Simulation summary

Compound & Symmetry & Case & Theory & Result \\
\hline
Ge2 O8 Si1 Sn1 & Pmmm & +1% [001] uniaxial strain & DFT (PBEsol) & calculated energy gap 1.43 eV \\
Ag1 Br12 Sb2 & P1̄ & ε_biax = +1.2% in the (001) plane & HISS & average DOS within approximately ±0.4 eV of the Fermi level 0.190 states/eV per atom \\